Calculated properties

We ran GGA-PBEsol on TaAsP(100) (C2/m, No. 12) (4.0 Å film) and found that its workfunction is 5.19 eV.
We ran GGA-PBE on HfNbC2(11-20) (R-3m, No. 166) (9.7 Å film) and found that its workfunction is 3.61 eV.
We ran GGA-PBE on HgIn(11-20) (R-3m, No. 166) (9.3 Å film) and found that its workfunction is 3.89 eV.
We ran GGA-PBE on NaCl-type HfC(110) (4.9 Å film) and found that its workfunction is 3.67 eV. As measured, HfC (Fm-3m) has a work function of 3.4 eV.